DFT results

- KNbO3 in its perovskite form, film orientation: (111), biaxial strain: 0%, space group: Cm, No. 8: r²SCAN+rVV10 (remark: not checked against measurements; functionals give different space groups) ECoN(Nb) 5.4, maximum atomic displacement of Nb relative to its ideal position 0.18 angstrom, maximum atomic displacement of O relative to its ideal position 0.01 angstrom
- cation-codoped polar orthorhombic ZrO2 containing Ca (6.25% of cation sites) and Nb (12.5% of cation sites), zero stress, one Zr26Nb4Ca2O64 special quasirandom structure (SQS): r²SCAN+rVV10 ECN of Nb 6.3, average first-shell bond length of Nb 2.037 angstrom, ECN of Zr 6.6, average first-shell bond length of Zr 2.141 angstrom, ECN of Ca 6.8, average first-shell bond length of Ca 2.301 angstrom